First-principles data

compound	space group	system	functional	remark	isotropic ⁶⁹Ga hyperfine coupling a [MHz]	axial ⁶⁹Ga hyperfine coupling b (A∥ = a + 2b) [MHz]
wurtzite GaN	P6$_{3}$mc	point defect W$_{i}$, charge +2, spin 1, about Cs symmetry, nucleus: Ga with 3 N at 1.87 to 2.09 Å, 1 W at 2.38 Å and 5 Ga at 2.45 to 2.72 Å, part of the defect, 2.38 Å from the atom with the most spin	PBEsol on HSE06 geometries	the isotropic part lacks core polarization	-193	-4.41
β-Ga$_{2}$O$_{3}$	C2/m	Cl$_{O}$–Li$_{Ga}$ pair, charge 0, spin 1/2, on the Ga site with 4 O at a mean 1.84 Å and the O site with 3 Ga at a mean 1.91 Å, about C1 symmetry, nucleus: Ga with 4 O at 1.83 to 1.86 Å, 3.22 Å from the atom with the most spin	r²SCAN on HSE06 geometries	the isotropic part lacks core polarization; in a test radical the isotropic part was over 25% off the all-electron value	-24.8	0.73